At the PBEsol level, SrTiO3 (strontium titanate) in P4mm (+1.6% equibiaxial strain in (001), other strain components zero) (remark: doubtful) shows a harmonic mean of the directional hole effective masses of 1.176 mₑ.
At the PBEsol level, BeZnS2 in R3m shows a harmonic mean of the directional hole effective masses of 0.466 mₑ.